With PBEsol, we obtain for grain boundary diffusion of Au along the Σ5 (210)[001] symmetric tilt grain boundary in fcc Rh (remark: the same calculation in r2SCAN missed its lab check) a [001] diffusion activation energy, migration plus any defect formation of 2.73 eV, a [1$\bar{2}$0] diffusion activation energy, migration plus any defect formation of 2.92 eV, an activation energy in the easiest direction minus the bulk value of -1.07 eV and a lowest grain-boundary diffusion activation energy relative to bulk, including the segregation energy of -1.83 eV.